Computed values

With r2SCAN+rVV10, we obtain for BiGaO3 [R-3] a band gap pressure coefficient of -68.8 meV/GPa, a calculated change in band gap per unit volumetric strain of 1.85 eV, a calculated V(∂Eg^dir/∂V) of 1.50 eV and a bulk modulus of 26.8 GPa. With DFT-r2SCAN, we obtain for Al3Pd4Sr2 [Cmce] a strontium electric field gradient (Vzz) of 1.78 ×10²¹ V/m², a Sr-site field-gradient asymmetry parameter of 0.14, a magnitude of CQ(Sr) of 13.1 MHz and a position of the highest-frequency peak in the strontium NQR spectrum of 2.18 MHz.